Simulation summary

compound  symmetry  functional  reflectivity at 450 nm [%]  reflectivity at 550 nm [%]  reflectivity at 633 nm [%]  reflectivity at 650 nm [%]
Ag2InTeSe4  I-4m2  r2SCAN  47  50  52  53
tetragonal Nb5Pd4P4  I4/m  r2SCAN  50  50  52  53
ZrTi3Cu2  P4mm  r2SCAN  59  64  61  60
monoclinic Ni5Si3  C2/c  r2SCAN  39  52  57  58